Within r2SCAN meta-GGA, MnFe$_{4}$ (space group C2/m) (+2.4% biaxial strain in the (001) plane) is found to have a net magnetic moment of 2.73 μB/atom.
Within DFT-LDA, PtNi$_{6}$Cu (space group P4/mmm) is found to have a net magnetic moment of 0.43 μB/atom.
Within r2SCAN-L, MnIn$_{2}$AlO$_{6}$ (space group R3) is found to have a net magnetic moment of 0.40 μB/atom.
VTi$_{3}$Te$_{8}$ (space group R-3m) was studied in HSE06 hybrid DFT, where its net magnetic moment equals 0.12 μB/atom.